Simulation summary

Task: estimate the r²SCAN result for CuNbS3 (space group Cmcm, No. 63).
Answer: C_abs/V of a small sphere in water (400–700 nm) 8.7 μm²/μm³ and C_abs/V of a small sphere in water (700–1350 nm) 2.4 μm²/μm³

Task: estimate the r²SCAN result for NbRh5Zn2 (space group I4/mmm, No. 139).
Answer: closest Rh–Zn contact distance 2.61 Å, closest Nb–Rh contact distance 2.70 Å and minimum Rh–Rh interatomic distance 2.70 Å

Q: What does r²SCAN give for Rb3MgF6 (space group I4/m, No. 87)?
A: The total magnetic moment per atom is 0.10 Bohr magnetons per atom.

Q: What does r²SCAN+U give for MgNi2O4 (space group Pbcm, No. 57)?
A: The cell volume per atom is 9.0 Å^3/atom.

Q: What does r²SCAN give for Pd5Pt2 (space group C2/m, No. 12)?
A: The d ln M/d ln V is 3.77 and the incompressibility K is 202 GPa.

Task: estimate the r²SCAN result for MgTa5C6 (space group C2/m, No. 12).
Answer: C_abs/V of a small sphere in water (400–700 nm) 18 μm²/μm³ and C_abs/V of a small sphere in water (700–1350 nm) 8.6 μm²/μm³

Q: What does r²SCAN give for W3Pt11 (space group Amm2, No. 38)?
A: The real permittivity ε′ at 633 nm is 7.9 and the imaginary part of the dielectric function at 633 nm is 38.

Q: What does r²SCAN+rVV10 give for K8Bi2Se (space group Immm, No. 71)?
A: The E_f is -0.70 eV atom⁻¹.